Computed values

formula & space group & functional & result & measured \\
\hline
B5BeLu3 & P-62m, #189 & r²SCAN & density 9.25 g/cm3; E_compound − E_competing phases 48 meV per atom; crystal binding energy relative to isolated atoms 5.92 eV per atom; DOS at the Fermi level 0.30 per eV per atom & - \\
NiTeZr & F-43m, #216 & GGA-PBEsol & density 8.06 g/cm3; DOS at the Fermi level 0.86 per eV per atom & - \\
MoS2Se2 & R-3, #148 & r²SCAN & density 4.01 g/cm3; E_compound − E_competing phases 513 meV per atom; crystal binding energy relative to isolated atoms 3.39 eV per atom; DOS at the Fermi level 0.31 per eV per atom & - \\
O3Ti2 & Pbcn, #60 & r²SCAN & density 4.68 g/cm3; E_compound − E_competing phases 72 meV per atom; crystal binding energy relative to isolated atoms 6.67 eV per atom; DOS at the Fermi level 0.29 per eV per atom & O3Ti2 (R-3c): cohesive energy 6.7 eV per atom (heat of atomization of crystalline solid); O3Ti2 (corundum, R-3c): density 4.49 g/cm³ \\
Sr2Y5As5 & I4/mmm & r2SCAN+rVV10 & density 4.69 g/cm3; E_compound − E_competing phases 67 meV per atom; crystal binding energy relative to isolated atoms 4.87 eV per atom; DOS at the Fermi level 0.41 per eV per atom & - \\
Cd2Pd3Se2 & R-3m, #166 & r2SCAN+rVV10 & density 8.63 g/cm3; E_compound − E_competing phases 45 meV per atom; crystal binding energy relative to isolated atoms 3.50 eV per atom; DOS at the Fermi level 0.34 per eV per atom & - \\
AlGaIn2O6 & P-6m2, #187 & r²SCAN & density 6.27 g/cm3; E_compound − E_competing phases 19 meV per atom; crystal binding energy relative to isolated atoms 5.08 eV per atom & - \\
PbGe2O5 & C2/c & r²SCAN & density 7.28 g/cm3; E_compound − E_competing phases 58 meV per atom; crystal binding energy relative to isolated atoms 4.75 eV per atom & - \\
Be3Ir3OsPt & P4mm, #99 & BEEF-vdW & density 17.10 g/cm3; DOS at the Fermi level 0.32 per eV per atom & - \\
Ni2P2Y & I4/mmm, #139 & r²SCAN & density 6.40 g/cm3; E_compound − E_competing phases -9 meV per atom; crystal binding energy relative to isolated atoms 5.13 eV per atom; DOS at the Fermi level 0.30 per eV per atom & - \\
GeMgRb2Se4 & C2, #5 & r2SCAN+rVV10 & density 3.82 g/cm3; E_compound − E_competing phases 14 meV per atom; crystal binding energy relative to isolated atoms 3.42 eV per atom & - \\
wurtzite BP & - & r²SCAN & density 2.97 g/cm3; E_compound − E_competing phases 14 meV per atom; crystal binding energy relative to isolated atoms 5.26 eV per atom & BP (F-43m): density 2.971 g/cm³, cohesive energy 984 kJ/mol (heats of formation) \\
KBe2Br3Cl2 & C2 & r2SCAN+rVV10 & density 3.06 g/cm3; crystal binding energy relative to isolated atoms 3.50 eV per atom & - \\
PbS3Zr & Pnma, #62 & GGA-PBEsol & density 5.77 g/cm3 & - \\
SSeTa & P-3m1, #164 & r2SCAN+rVV10 & density 7.73 g/cm3; E_compound − E_competing phases 2 meV per atom; DOS at the Fermi level 0.45 per eV per atom & - \\
BaGa2GeS6 & P1, #1 & r2SCAN+rVV10 & density 3.90 g/cm3; E_compound − E_competing phases -20 meV per atom; crystal binding energy relative to isolated atoms 4.21 eV per atom & BaGa2GeS6 (trigonal, R3): density 3.89 g/cm³ (X-ray density) \\